Simulation summary

When one impact of a neutral 25 eV Ar atom on SiO$_2$ (α-cristobalite) (101) with 2.4 (CH3)3SiO– and 2.4 OH per nm² (incident along the normal, on a line that passes 1.79 Å from H 0.4 Å above the top and 1.19 Å from H 0.1 Å below the top, slab at 0 K, depths below the host's highest atom, negative above it) is calculated with r2SCAN molecular dynamics (remark: the total energy wasn't well conserved; one trajectory, not a mean), the instantaneous projectile kinetic energy (t = 368.7 fs) is 1.13 eV. When the reaction AlH3(N(CH3)3)* → AlH2(N(CH3)3)* + H* on Al-terminated RuAl(100) precovered with 2.5 Me-amd per nm² (1.61 nm² cell, Me-amd: N,N'-dimethylacetamidinate) is calculated with harmonic transition-state theory on optB88-vdW//rev-vdW-DF2 (remark: the same calculation in rev-vdW-DF2 missed its lab check on clean surfaces' barriers; may be too fast, as any rise to the separated fragments isn't counted), the log10 k$_f$(200 °C) in s⁻¹ is 5.1, the log10 k$_f$(300 °C) in s⁻¹ is 6.5 and the log10 k$_f$(400 °C) in s⁻¹ is 7.5. When interstitial oxygen near the interface between amorphous ZrO$_2$ and the underlying amorphous Al$_2$O$_3$ (z = 2.7 Å into a-ZrO$_2$ (z = 0 at interface 1), bonding neighbors: q = +2, 1 Al + 1 O, and q = -2, 3 Al) is calculated with HSE (remark: one site in one model; includes a wider rearrangement of the stack; the defect moves or rebonds away from this site; its depth differs with its charge; this method missed its lab check; includes rebonding), the vertical charge transition level above the VBM of amorphous ZrO$_2$ (charge +1 → 0) is 3.57 eV, the energy gained by relaxing the defect in charge state 0 from the geometry of charge state +1 is 2.53 eV and the mass-weighted displacement ΔQ between charge states +1 and 0 is 19.9 amu^½ Å. When a C atom (bonded to 3 H and C; one of 6 alike) of intact adsorbed 2,2,6,6-tetramethyl-3,5-heptanedione (enol) on hydroxylated monoclinic HfO$_2$($\bar{1}$11) surface (2.3 terminal OH/nm², 2.3 bridging OH/nm²) (at a coverage of 0.57/nm²) is calculated with r2SCAN ΔSCF on r2SCAN+rVV10 geometries (remark: its lab check passed, but had no case like this; at best metastable, as a reacted form is lower), the C 1s binding energy (referenced to the vacuum level of the adsorbate-free surface, calibrated to one measured line) is 290.12 eV. When the band of the symmetric C-H stretch of CH3 bonded to N (one mode per cell) at the reacting site after the step NMe2* → NMe* + CH3* (earlier: NMe2 is adsorbed alone) on clean Ru(0001) surface (1.0 nm² surface cell) is calculated with rev-vdW-DF2 (remark: the product may have lower forms), the average bond length for the stretching mode is 1.104 Å. We ran harmonic transition-state theory on r2SCAN+rVV10//rev-vdW-DF2 on the reaction CH3CH2I* → C2H5* + I* on Mo(110) precovered with 2.7 CH2CHCH2 per nm² (1.12 nm² cell) (remark: the same calculation in rev-vdW-DF2 missed its lab check on clean surfaces' barriers; any barrier to entering the layer is left out) and found that its log10 of the unblocked reaction probability per gas-surface encounter at 300 °C (no blocking by the layer) is 0.0. When H$_2$O$_2$(ads) on Ir(111) at a preadsorbed hfac coverage of 1.9 nm⁻² (1.61 nm² cell, hfac: hexafluoroacetylacetonate) is calculated with r2SCAN+rVV10//rev-vdW-DF2 (remark: the same calculation in rev-vdW-DF2 missed its lab check on clean surfaces; an adsorbed state may be short-lived; the clean surface's cell may differ in width), the adsorption energy penalty vs. the clean surface (positive = weaker binding) is -0.37 eV. We ran r2SCAN-D4/SMD//B3LYP-D4 on HBr-induced splitting of WO$_2$(OH)-OWO$_2$OH (WO$_3$ model cluster) at its W–O bond under aqueous conditions (3 additional explicit water molecules, 1 M preassociated etchant, incoming ligand binds to the metal first) (remark: this method missed its lab check; includes the metal's uptake of water; the metal may hold too few waters; forms with a further bridge, which can be much lower, were left out) and found that its relative Gibbs energy of the pre-reactive complex (25 °C, separated reactants as zero) is -17.3 kJ/mol, its Gibbs free energy of the first transition state (W-Br bond formation) relative to the separated reactants at 25 °C is -10.9 kJ/mol, its G(first intermediate) − G(separated reactants) at 25 °C (intermediate with the bond intact and a new non-water group on the metal) is -33.4 kJ/mol, its ΔG(separated reactants → TS2) at 25 °C with 2 H transfers in TS2 is 15.6 kJ/mol, its ΔG(IM2) relative to isolated reactants (bond unbroken, new metal-bound group other than H₂O, T = 25 °C) is -8.3 kJ/mol and its ΔG(TS3, W–O cleavage) vs. separated reactants at 25 °C is 16.3 kJ/mol. We ran PBEsol on HSE06 geometries on Ta at an interstitial site ($\mathrm{Ta_{i}}$) in alpha-Al$_2$O$_3$ (R$\bar{3}$c) (charge +2, spin 1/2, about Ci symmetry, nucleus: Al with 6 O at 1.80 to 2.00 Å, 2.91 Å from the atom with the most spin, mean of 2 alike) (remark: this charge is never the stable one; the isotropic part lacks core polarization) and found that its isotropic ²⁷Al HFCC is 15.9 MHz and its b(²⁷Al) = (A$_∥$ − A$_{iso}$)/2 is 0.73 MHz. When Cu at an interstitial site ($\mathrm{Cu_{i}}$) in c-Si (q = 0, S = 1/2, approximately T$_d$ symmetry) is calculated with DD-PBE0 on HSE06 geometries (remark: probably depends on the cell's size), the net spin magnetization summed over all Cu sites is 0.10 electrons and the net spin magnetization summed over all Si sites is 0.90 electrons. We ran RPBE on r2SCAN geometries on Rh migration by the vacancy mechanism in Ta2C (P-3m1) (on Ta's site, paired with a vacancy of Ta, rich limits set by the pure elements or spontaneous vacancies, ignoring other compounds) (remark: the same calculation in r2SCAN missed its lab check; diffusion in real samples may be far faster) and found that its activation energy for diffusion including vacancy formation in the tantalum-rich limit is 7.70 eV and its activation energy for diffusion including vacancy formation in the carbon-rich limit is 6.70 eV. When a Mg–P defect pair ($\mathrm{Mg_{Ga}}$–$\mathrm{P_{N}}$) in wurtzite GaN (P6$_3$mc) (charge 0, spin 1/2, about C3v symmetry, nucleus: Ga with 3 N at 1.92 to 1.95 Å and 1 P at 2.23 Å, 2.23 Å from the atom with the most spin, mean of 3 alike) is calculated with DD-PBE0 on HSE06 geometries, the Voronoi atomic spin population ρ is 0.010 electrons.